PBEsol ΔSCF on r2SCAN geometries gives the S–vacancy complex (S_O–V_Si) in α-quartz SiO₂ (charge 0, atom: S with 2 O at 1.62 Å and 1 Si at 2.47 Å, part of the defect) (remark: such values missed their lab check, which had only other elements) a S 2p core-level shift with respect to S_O in the 0 charge state of 4.07 eV.
HSE06 ΔSCF on r2SCAN geometries gives the F–S complex (F_O–S_O) in ZnO (charge +1, atom: S with 4 Zn at 2.22 to 2.25 Å, part of the defect) (remark: such values missed their lab check, which had only other elements) a S 2p core-level shift with respect to S_O in the 0 charge state of 0.52 eV.
HSE06 ΔSCF on r2SCAN geometries predicts that the S–Zn complex (S_Si–Zn_Si) in Si (charge 0, atom: S with 3 Si at 2.34 Å and 1 Zn at 2.61 Å, part of the defect) (remark: such values missed their lab check, which had only other elements; one k-point can split like atoms by about 0.3 eV; less sure, as charge may have moved towards the hole) has a S 2p core-level shift with respect to S_Si in the 0 charge state of 0.58 eV.
r2SCAN ΔSCF on HSE06+D3(BJ) geometries predicts that an S atom (bonded to 3 W at 2.39 to 2.41 Å and 1 Hf at 2.94 Å; 1.5 Å into the monolayer WS2 from the interface) in a stack of a-HfO₂-coated WS₂ monolayer (remark: atoms' shifts narrowly missed their lab check; one small model of the interface) has a core-level S 2p binding-energy shift (relative to the mean line inside the monolayer WS2) of 0.34 eV.